Simulation summary

According to HSE06-D3(BJ)//r2SCAN+rVV10, the etch step (*Si)2(*SiH)SiH + H2O2(g) → (*Si)(*SiH)SiH(OH) + *Si(OH) (H2O2 breaking the Si-Si back bond; doped with P; P in place of a subsurface Si, two bonds from the site) on H-terminated Si(100)-(2×1) (one H per dimer atom) (1.18 nm² cell) (remark: a state is metallic, and so sensitive to the k-mesh; its electronic state is in doubt; its k-points omit Γ, so the gap may be too wide) has a theoretical gap between the highest occupied and lowest unoccupied levels of the thin slab before reaction, including surface states of 0.00 eV.